DFT results

1. amorphous Ta2O5, Ni in an interstitial position (Ni_i), Δμ_Ni = 0 (fcc Ni), εF = ε_VBM, site-averaged: r²SCAN (remark: the same calculation in HSE06 failed its lab check; a learned potential made the glass) formation energy E^f[X^q] at q = +4 -4.55 eV